Calculated properties

[HSE06-D3(BJ)//r2SCAN+rVV10] Si(111), with one H on each top Si atom, etch step (*Si)3Si• + XeF2(g) → (*Si)3SiF + XeF(g) (the dangling bond taking F from XeF2), 1.15 nm² cell (remark: its k-points omit Γ, so the gap may be too wide): calculated initial thin-slab band gap including surface states = 1.49 eV, slab HOMO energy vs. vacuum before the reaction step = -5.30 eV, slab conduction band minimum (CBM) including surface states, relative to vacuum, before reaction = -3.80 eV